Computed values

crystal & space group & system & method & result & experimental value \\
\hline
TaNbC2(110) & P4/mmm & 4.4-Å-thick slab & DFT (PBEsol) & WF 3.43 eV & - \\
rhombohedral SbI3 & R-3 & As-for-Sb substitution (As_Sb), substituted fraction x = 1/8 & DFT-LDA & theoretical max. energy gap near EF 1.933 eV; theoretical HOMO-LUMO gap 1.933 eV & undoped SbI3 (R-3): band gap = 2.3 eV \\
hcp Ti & - & - & DFT (PBE) & density of states within about 0.2 eV of the Fermi energy 1.045 states/eV per atom; Fermi-surface average of vF 2.797 10⁵ m/s & - \\
KLuS2 & C2/m & under -1.5% of biaxial strain in the (10-10) plane & DFT (PBEsol) & a-axis length 6.830 angstrom; cell length b 3.850 angstrom; unit-cell parameter c 7.465 angstrom & - \\
3C-GaP(110) & - & 9.6-Å-thick slab & DFT (PBEsol) & theoretical energy gap 0.86 eV & GaP (F-43m): band gap = 2.3 eV (p-type) \\
ilmenite-type LiAsO3 & R-3 & - & PBE0@PBE & theoretical energy gap 6.53 eV & - \\
ZrTiN & Cmmm & - & r2SCAN meta-GGA & density of states within about 0.4 eV of the Fermi energy 0.506 states/eV per atom & - \\
ZrGe2(001) & Cmcm & 3.8-Å-thick slab & PET-MAD-S 1.6 (machine-learned potential) & surface energy per unit area 1.25 J m-2 & - \\